Computed values

ordered InSe0.5S0.5 (R3m), atomically thin sheet, 1 layer thick by PBE+D3(BJ) => mean distance to the nearest neighbour 2.599 Å, height between the outermost atoms 5.289 Å, lattice constant a 3.949 Å